DFT results

1. CdTh(AsO4)2 (I-4m2): DFT (r2SCAN) electron mass (in the ab plane) 0.44 m_e, electron mass (along c) 0.37 m_e
2. silver cobalt bromide (Ag₂CoBr₄) (I-42m, no. 121): r2SCAN+U+rVV10 electron mass (in the ab plane) 0.54 m_e, electron mass (along c) 0.65 m_e
3. thallium magnesium plutonium bromide (TlMgPuBr₆) (P-31c, no. 163): r2SCAN+rVV10 electron mass (in the ab plane) 32 m_e
4. cesium zinc chromium telluride (Cs₂Zn₂CrTe₄) (C2/m, no. 12): r2SCAN+rVV10 electron mass (along b) 0.67 m_e, electron mass (at 29° from [101]) 13 m_e, electron mass (at 10° from [10−1]) 34 m_e
5. lanthanum platinum oxide (La₆PtO₁₂) (R-3, no. 148): DFT (r2SCAN) electron mass (in the ab plane) 6.0 m_e, electron mass (along c) 4.5 m_e
6. Lu2(CN2)3 (R32): DFT (r2SCAN) electron mass (in the ab plane) 3.7 m_e, electron mass (along c) 0.96 m_e
7. Fr₂AgBi intermetallic (Cmcm, no. 63): r2SCAN+rVV10 electron mass (along c) 0.16 m_e, electron mass (along b) 0.17 m_e, electron mass (along a) 0.17 m_e
8. strontium magnesium rhenium oxide (Sr₄MgRe₂O₁₂) (R-3m, no. 166): DFT (r2SCAN) electron mass (in the ab plane) 1.4 m_e, electron mass (along c) 3.5 m_e
9. Ni₃OF₅ (P2₁, no. 4): r2SCAN+U electron mass (along b) 18 m_e
10. In₂CoGeO₆ (R3, no. 146): r2SCAN+U electron mass (in the ab plane) 0.24 m_e, electron mass (along c) 0.26 m_e
11. C₁₄H₈CdN₄O₄ (P2₁/c, no. 14): r2SCAN+rVV10 electron mass (at 2° from a) 4.2 m_e, electron mass (along b) 15 m_e, electron mass (at 2° from the normal to the ab plane) 39 m_e
12. Rb3Ag2PuCl9 (C2/m): r2SCAN+rVV10 electron mass (along [101]) 1.9 m_e, electron mass (along b) 16 m_e, electron mass (at 17° from [10−1]) 18 m_e
13. calcium ruthenium oxide (Ca₂Ru₂O₇) (Ima2, no. 46): DFT (r2SCAN) electron mass (along c) 0.55 m_e, electron mass (along a) 3.2 m_e, electron mass (along b) 25 m_e
14. Fe₂Se₃O₉ (P6₃/m, no. 176): r2SCAN+U electron mass (in the ab plane) 29 m_e, electron mass (along c) 45 m_e
15. LiIrS₂O₈ (C2/m, no. 12): DFT (r2SCAN) electron mass (along b) 0.63 m_e, electron mass (at 14° from the normal to the ab plane) 6.4 m_e, electron mass (at 14° from a) 14 m_e
16. C₇H₉NO₂S (P1, no. 1): r2SCAN+rVV10 electron mass (at 3° from a) 1.2 m_e, electron mass (at 6° from b) 4.7 m_e, electron mass (at 5° from the normal to the ab plane) 12 m_e